Simulation summary

Compound, Symmetry, Functional, DFT-RPBE adsorption energy E_ad of molecularly adsorbed NH3 [eV]
Fe4CoGe2(0001) surface, "R-3m, No. 166", RPBE, -0.64
κ-Zr9Mo4B(10-10) surface, -, RPBE, -0.79
Sc2TiN3(001) surface, "I4/mmm, No. 139", RPBE, -0.29
MgGa2SnAs4(102) surface, "I-42m, No. 121", RPBE, -0.87
La2ZnSnBi3(112) surface, "P-4m2, No. 115", RPBE, -0.72
TiCuSi(210) surface, "Pnma, No. 62", RPBE, -0.92